DFT results

Formula  Symmetry  Theory  Result
C13H13F3N2O2  #2  r2SCAN+rVV10  electrons per atom (filled shells, C 2p) 2.6; band centre from the valence band top (filled shells, C 2p) -5.38 eV; electrons per atom (filled shells, H 1s) 0.7; band centre from the valence band top (filled shells, H 1s) -5.79 eV; electrons per atom (filled shells, O 2p) 4.5; band centre from the valence band top (filled shells, O 2p) -4.09 eV
Rb2Pd3S4  #69  DFT (r2SCAN)  electrons per atom (filled shells, Rb 4p) 6.0; band centre from the valence band top (filled shells, Rb 4p) -11.21 eV; electrons per atom (filled shells, Pd 4d) 8.9; band centre from the valence band top (filled shells, Pd 4d) -2.56 eV; electrons per atom (filled shells, S 3p) 4.7; band centre from the valence band top (filled shells, S 3p) -2.97 eV